Mo3Al5 (space group Fmm2)
functional: AM05
density of states within about 0.2 eV of the Fermi level: 0.633 states/eV per atom

TiAu5 (space group Cmmm)
functional: r²SCAN+rVV10
density of states within about 0.2 eV of the Fermi level: 0.546 states/eV per atom
spin polarisation near the Fermi level: 26.50 %
largest spin moment on one atom: 0.786 μB

In4GaPAs4 (space group Imm2)
functional: PBEsol
formation energy: -0.2 eV/atom

MgYAlSi2 (space group P3m1)
functional: r2SCAN
lowest optical phonon at the zone centre (negative if imaginary): 154.4 cm⁻¹

SrCd2InSn (space group Fmm2)
functional: PBEsol
density of states within about 0.4 eV of the Fermi level: 0.253 states/eV per atom
highest zone-centre vibration of the computed cell: 186.0 cm⁻¹

YNiB2 (space group Amm2), under an applied pressure of 6 GPa
functional: rev-vdW-DF2
volume: 13 Å³/atom

Cs3RbSe2 (space group P-4m2), keeping the Cs3RbTe2 lattice
functional: PBEsol
lowest optical phonon at the zone centre (negative if imaginary): 20.03 cm⁻¹
mean electronic relative permittivity: 3.437
long-wavelength refractive index (mean over directions): 1.854

Hf2In2N (space group R-3m), keeping the Ti2In2N lattice
functional: PET-MAD-S 1.6 (machine-learned potential)
remark: without LO-TO splitting
highest zone-center phonon: 604 cm-1

ZrNiCuIn (space group F-43m)
functional: PBEsol
remark: without LO-TO splitting
highest zone-center phonon: 200 cm-1

CoAgTe4 (space group P2/m), under an applied pressure of 1.5 GPa
functional: SevenNet-l3i5 (machine-learned potential)
lowest optical phonon at the zone centre (negative if imaginary): 47.56 cm⁻¹

PtPdNi2 (space group Cmmm)
functional: PET-OMat-S (machine-learned potential)
volume: 13 Å³/atom

CdMgSSe (space group R3m)
functional: r²SCAN+rVV10+SOC
calculated band gap: 1.6 eV